Simulation summary

Task: estimate the r2SCAN result for a substitutional Br impurity at the O site (BrO) (site 3 of 3) in thortveitite (scandium disilicate) (1/21 substitution).
Answer: substitution energy 6.8 eV

Task: estimate the PBEsol result for the Mg2CdZnTe4(11-20) surface [R3m] (4.5-Å-thick slab).
Answer: electron affinity (EA) 3.2 eV

Task: estimate the PBEsol result for La6CN2 [P-1] (remark: without LO-TO splitting).
Answer: top zone-centre optical mode 378 1/cm

Q: What does MS1 give for a neutral Sb-on-Pt antisite (next to 11 Pt and 1 Sb) in Pt8Sb [I4/mmm] (27-atom cell)?
A: The D(E) averaged from about 0.4 eV below to about 0.4 eV above E_F is 0.794 states/eV per atom.